First-principles data

polar orthorhombic (Pca21) ZrO2 with La on 12.5% of the cation sites and compensating vacancies on 3.12% of the O sites, with the dopants filling adjacent cation planes in turn, normal to the polar phase's a axis, stress-free, Zr28La4O62 cell, single domain, axis 1 the long one and 3 along the polarization as counted from fluorite | r2SCAN+rVV10 (remark: a more distorted form of the stress-free polar phase is lower) | e33^clamped-ion 0.46 C/m² | internal-strain term of e33 -1.33 C/m² | clamped-ion elastic stiffness C33 402 GPa
Mg-doped wurtzite Al₀.₇₅Sc₀.₂₅N with 18.8% cation substitution and compensating N vacancies on 6.25% of N sites, single-domain, fully relaxed Al₂₇Sc₁₂Mg₉N₄₅ supercell, one special quasi-random structure | r2SCAN+rVV10 | e33^clamped-ion -0.10 C/m² | internal-strain term of e33 3.84 C/m² | clamped-ion elastic stiffness C33 305 GPa
wurtzite AlN with Si on 6.25% of the cation sites and compensating vacancies on 2.08% of the cation sites, (0001) film at -3% biaxial strain, one quasi-random Al44Si3N48 cell, single domain | r2SCAN+rVV10 | e33^clamped-ion -0.57 C/m² | internal-strain term of e33 1.60 C/m² | clamped-ion elastic stiffness C33 549 GPa
polar orthorhombic (Pca21) Hf0.5Zr0.5O2, (111) film at +1% biaxial strain, one quasi-random Hf16Zr16O64 cell, single domain, axis 1 the long one and 3 along the polarization as counted from fluorite | r2SCAN+rVV10 | e33^clamped-ion 0.64 C/m² | internal-strain term of e33 -2.08 C/m² | clamped-ion elastic stiffness C33 429 GPa
Pca21-phase HfO₂ with W on 6.25% and vacancies on 3.12% of the cation sites, the vacancies compensating the dopant charge, σ = 0, Hf₂₉W₂O₆₄ SQS (one configuration), monodomain, direction 1 = longest axis, direction 3 = +P defined from the fluorite structure | r2SCAN+rVV10 | e33^clamped-ion 0.58 C/m² | internal-strain term of e33 -2.16 C/m² | clamped-ion elastic stiffness C33 449 GPa
AlN (wurtzite), Zn content 12.5% and Ge content 12.5% of cation sites, single-domain, fully relaxed Al₃₆Zn₆Ge₆N₄₈ supercell, one special quasi-random structure | r2SCAN+rVV10 | e33^clamped-ion -0.55 C/m² | internal-strain term of e33 1.77 C/m² | clamped-ion elastic stiffness C33 472 GPa
GaN (wurtzite), Mg content 8.33% and Zr content 8.33% of cation sites, (0001) layer biaxially strained by +2%, one quasi-random Ga₄₀Mg₄Zr₄N₄₈ structure, one polar domain | r2SCAN+rVV10 | e33^clamped-ion -0.76 C/m² | internal-strain term of e33 2.34 C/m² | clamped-ion elastic stiffness C33 391 GPa
Y-substituted wurtzite GaN (16.7% cation-site substitution), (0001) layer biaxially strained by 0%, one quasi-random Ga₄₀Y₈N₄₈ structure, one polar domain | r2SCAN+rVV10 | e33^clamped-ion -0.86 C/m² | internal-strain term of e33 2.22 C/m² | clamped-ion elastic stiffness C33 388 GPa
GaN (wurtzite), Be content 4.17% and Ti content 4.17% of cation sites, single-domain, fully relaxed Ga₄₄Be₂Ti₂N₄₈ supercell, one special quasi-random structure | r2SCAN+rVV10 | e33^clamped-ion -0.92 C/m² | internal-strain term of e33 1.69 C/m² | clamped-ion elastic stiffness C33 459 GPa
orthorhombic Pca2_1 HfO₂ with Y and Sc on 3.12% and 3.12% of the cation sites and compensating V_O on 1.56% of the O sites, σ = 0, Hf₃₀YScO₆₃ SQS (one configuration), monodomain, direction 1 = longest axis, direction 3 = +P defined from the fluorite structure | r2SCAN+rVV10 | e33^clamped-ion 0.58 C/m² | internal-strain term of e33 -1.86 C/m² | clamped-ion elastic stiffness C33 446 GPa
w-AlN with 12.5% of the cation sites occupied by Mg and 12.5% by Zr (dopants filling adjacent c-planes in sequence), unstrained single-domain Al₃₆Mg₆Zr₆N₄₈ supercell | r2SCAN+rVV10 | e33^clamped-ion -0.55 C/m² | internal-strain term of e33 1.88 C/m² | clamped-ion elastic stiffness C33 413 GPa
wurtzite GaN with Dy on 4.17% of the cation sites, stress-free, one quasi-random Ga46Dy2N48 cell, single domain | r2SCAN+rVV10 | e33^clamped-ion -0.88 C/m² | internal-strain term of e33 1.76 C/m² | clamped-ion elastic stiffness C33 445 GPa
wurtzite GaN with Sc on 8.33% of the cation sites, (0001) film at +2% biaxial strain, one quasi-random Ga44Sc4N48 cell, single domain | r2SCAN+rVV10 | e33^clamped-ion -0.80 C/m² | internal-strain term of e33 2.14 C/m² | clamped-ion elastic stiffness C33 406 GPa
AlN (wurtzite), Zn content 8.33% and Ti content 8.33% of cation sites, (0001) layer biaxially strained by -2%, one quasi-random Al₄₀Zn₄Ti₄N₄₈ structure, one polar domain | r2SCAN+rVV10 | e33^clamped-ion -0.67 C/m² | internal-strain term of e33 1.96 C/m² | clamped-ion elastic stiffness C33 487 GPa
Y-substituted wurtzite Al₀.₇₅Sc₀.₂₅N (16.7% cation-site substitution), (0001) layer biaxially strained by 0%, one quasi-random Al₂₈Sc₁₂Y₈N₄₈ structure, one polar domain | r2SCAN+rVV10 | e33^clamped-ion -0.50 C/m² | internal-strain term of e33 3.04 C/m² | clamped-ion elastic stiffness C33 339 GPa
AlN (wurtzite), Ca content 8.33% and Ta content 4.17% of cation sites, single-domain, fully relaxed Al₄₂Ca₄Ta₂N₄₈ supercell, one special quasi-random structure | r2SCAN+rVV10 | e33^clamped-ion -0.46 C/m² | internal-strain term of e33 2.15 C/m² | clamped-ion elastic stiffness C33 426 GPa
Gd-substituted wurtzite AlN (16.7% cation-site substitution), (0001) layer biaxially strained by +3%, one quasi-random Al₄₀Gd₈N₄₈ structure, one polar domain | r2SCAN+rVV10 | e33^clamped-ion -0.37 C/m² | internal-strain term of e33 2.52 C/m² | clamped-ion elastic stiffness C33 374 GPa
Sr-doped polar orthorhombic ZrO₂ (Pca2₁) with Sr on 3.12% of cation sites and charge-compensating vacancies on 1.56% of O sites, (001) thin film under +1% epitaxial strain, equal biaxial, one Zr₃₁SrO₆₃ SQS supercell, single-domain, Cartesian 1 along the longest lattice vector of the polar cell, 3 along +P with fluorite as the zero of polarization | r2SCAN+rVV10 | e33^clamped-ion 0.59 C/m² | internal-strain term of e33 -2.47 C/m² | clamped-ion elastic stiffness C33 403 GPa
Ga-substituted wurtzite AlN (16.7% cation-site substitution), single-domain, fully relaxed Al₄₀Ga₈N₄₈ supercell, one special quasi-random structure | r2SCAN+rVV10 | e33^clamped-ion -0.52 C/m² | internal-strain term of e33 1.86 C/m² | clamped-ion elastic stiffness C33 476 GPa
wz-GaN:Sc (16.7 at.% of cations) with Sc in unbroken [0001] columns, unstrained single-domain Ga₄₀Sc₈N₄₈ supercell | r2SCAN+rVV10 | e33^clamped-ion -0.87 C/m² | internal-strain term of e33 2.08 C/m² | clamped-ion elastic stiffness C33 409 GPa
Mg-substituted wurtzite ZnO (33.3% cation-site substitution), (0001) layer biaxially strained by -2%, one quasi-random Zn₃₂Mg₁₆O₄₈ structure, one polar domain | r2SCAN+rVV10 | e33^clamped-ion -0.54 C/m² | internal-strain term of e33 1.70 C/m² | clamped-ion elastic stiffness C33 327 GPa
polar orthorhombic (Pca21) HfO2 with Ca on 6.25% of the cation sites and compensating vacancies on 3.12% of the O sites, stress-free, one quasi-random Hf30Ca2O62 cell, single domain, axis 1 the long one and 3 along the polarization as counted from fluorite | r2SCAN+rVV10 | e33^clamped-ion 0.53 C/m² | internal-strain term of e33 -1.72 C/m² | clamped-ion elastic stiffness C33 432 GPa
Ba-doped polar orthorhombic Hf₀.₅Zr₀.₅O₂ (Pca2₁) with Ba on 6.25% of cation sites and charge-compensating vacancies on 3.12% of O sites, (001) thin film under +2% epitaxial strain, equal biaxial, one Hf₁₅Zr₁₅Ba₂O₆₂ SQS supercell, single-domain, Cartesian 1 along the longest lattice vector of the polar cell, 3 along +P with fluorite as the zero of polarization | r2SCAN+rVV10 | e33^clamped-ion 0.52 C/m² | internal-strain term of e33 -2.68 C/m² | clamped-ion elastic stiffness C33 392 GPa
Y-substituted wurtzite AlN (33.3% cation-site substitution), (0001) layer biaxially strained by -2%, one quasi-random Al₃₂Y₁₆N₄₈ structure, one polar domain | r2SCAN+rVV10 | e33^clamped-ion -0.63 C/m² | internal-strain term of e33 2.28 C/m² | clamped-ion elastic stiffness C33 376 GPa